formula, symmetry, system, theory, result
VWP2, P63/mmc, -, r2SCAN, ΔEf -0.7 eV per atom
monoclinic O3Sb2, No. 9, -, a switching path (energies and Berry phases in r2SCAN+rVV10), "ideal polarisation reversal field 41.6 MV/cm; Esw,ideal/(P/ε_0) 6.75 %; ferroelectric well depth as a proportion of the switching energy barrier -7 %"
KNaAs2H4, C2, -, r2SCAN, electronic part of the relative permittivity at the r²SCAN level 3.72
ilmenite-type CdO3Sn, -, -, r2SCAN+rVV10 with independent particles and r2SCAN+rVV10's gap, high-frequency dielectric constant ε∞ in the independent-particle approximation 4.35; polarization-dependent absorption edge shift 0.14 eV
La3HfSb5, P63/mcm, -, r2SCAN+rVV10, net magnetization 0.0 Bohr magnetons per atom
hexagonal Be2Si4Y3, No. 189, -, r2SCAN, net magnetization 0.0 Bohr magnetons per atom
rhombohedral AsBa2Br, No. 166, -, HSE06, computed band gap Eg 1.7 eV
monoclinic F5LiTe, No. 5, "gap: HSE06, wavelength: 532, thickness: 500", "an independent-particle absorption spectrum (r2SCAN, shifted to HSE06's gap)", computed absorption onset relative to the band gap 0.01 eV; polarization-dependent absorption edge shift 0.03 eV; absorption coefficient at 532 nm 0.00 per μm; theoretical maximum solar cell efficiency for a film 500 nm thick 0.0 %; Abbe number 45.3